crystal; symmetry; case; theory; remark; isotropic ²⁹Si hyperfine coupling a [MHz]; axial ²⁹Si hyperfine coupling b (A∥ = a + 2b) [MHz]
4H-silicon carbide; P63mc, no. 186; Ti_Si–C_i center, 4H polytype, charge -1, spin 1/2, on the quasi-cubic site of Si, about Cs symmetry, nucleus: Si with 4 C at 1.85 to 1.90 Å, 2.89 Å from the atom with the most spin, mean of 2 alike; PBEsol on HSE06 geometries; the isotropic part lacks core polarization; -25.0; -0.80
diamond cubic Si; Fd-3m; S on Si's site, charge +1, spin 1/2, about Td symmetry, nucleus: Si with 4 Si at 2.36 to 2.37 Å, 5.87 Å from the atom with the most spin, mean of 12 alike; DD-PBE0 on HSE06 geometries; the isotropic part lacks core polarization; -12.5; -0.40